Y5Pb3 in P63/mcm by r2SCAN+rVV10 -> calculated energy gap 0.00 eV